{"compound": "PaPu4O10", "space_group": "I4/m", "method": "r2SCAN+U", "protactinium 6d density of states at the Fermi energy per eV per protactinium atom": 0.013, "protactinium 5f density of states at the Fermi energy per eV per protactinium atom": 0.097, "plutonium 6d density of states at the Fermi energy per eV per plutonium atom": 0.022, "plutonium 5f density of states at the Fermi energy per eV per plutonium atom": 1.59, "oxygen 2p density of states at the Fermi energy per eV per oxygen atom": 0.023}